{"formula": "c-boron nitride", "case": "H interstitial, net charge -1 e", "xc": "DFT-r2SCAN", "remark": "such values missed their lab check, which had only other elements", "B 1s initial-state CLS (binding-energy scale, perfect-crystal reference) of one atom at a distance of 1.2 Å from the defect centre [eV]": -1.34, "initial-state B 1s core-level shift (CLS) in binding energy vs. pristine bulk, mean over 3 atoms 1.6 Å from the defect centre [eV]": -0.41, "initial-state B 1s core-level shift (CLS) in binding energy vs. pristine bulk, mean over 5 atoms 3.0 Å from the defect centre [eV]": -0.67, "initial-state B 1s core-level shift (CLS) in binding energy vs. pristine bulk, mean over 3 atoms 3.9 Å from the defect centre [eV]": -0.85}